DFT results

Crystal	Space group	System	Method	Remark	Electron affinity χ [eV]
CdSnSCl2	Cmcm	sheet, 1 layer	r²SCAN	-	2.99
MgVI<sub>4</sub>	#10	atomically thin sheet, number of layers: 2	r²SCAN	-	3.18
ordered PbS<sub>0.5</sub>Se<sub>0.25</sub>Te<sub>0.25</sub>(100) surface	#12	film 21.1 angstroms in thickness	LDA	-	4.59
ScCuSe2	-	(110) film, about 11 Å thick (on the ordered crystal's own axes)	r2SCAN-L	-	4.09
BaMnP<sub>2</sub>Se<sub>8</sub>(10-10) surface	#147	film 15.8 angstroms in thickness	r2SCAN+rVV10	-	5.77
Cu<sub>2</sub>HgSiSeTe<sub>3</sub>(010) surface	#8	film 8.5 angstroms in thickness	r²SCAN	doubtful: the cells may differ in a second way, such as a distortion that only some of them made, so their differences needn't come from the stated change	4.23
Na3BrI2	Immm	(100) surface, 11.0 Å film	r²SCAN	-	1.92
ordered Mg<sub>0.25</sub>Cd<sub>0.5</sub>Zn<sub>0.25</sub>Se(11-20) surface	#156	film 4.2 angstroms in thickness	HISS	-	3.26
Ruddlesden–Popper NaLaTiO<sub>4</sub>(100) surface	-	film 3.7 angstroms in thickness	AM05	-	1.69
bismuth indate (BiInO<sub>3</sub>)	#62	(001) surface plane, film 8.4 angstroms in thickness	r²SCAN	-	2.74
Ba<sub>2</sub>InO<sub>3</sub>F(100) surface	#129	film 10.4 angstroms in thickness	r²SCAN	-	2.21
Ga5P2Sb3	Imm2	(100) surface, 8.3 Å film	r²SCAN	-	3.96